ordered YSc0.5In0.5N2 [#8], +2% biaxial strain in the (001) plane, other dimensions held
functional: GGA-PBEsol
remark: doubtful
static k value: 81.3

ordered HfSnSe1.5S2.5 [#8]
functional: PBE+D3(BJ)
volume per atom: 23.4 Å³ per atom

ordered Hf0.5Zr0.5SeTe, sheet
functional: GGA-PBE
work function φ: 4.84 eV

B1 InN, +2.4% biaxial strain in the (001) plane
functional: GFN1-xTB (tight binding)
lowest zone-centre optic mode frequency (negative when imaginary): 204.8 cm^-1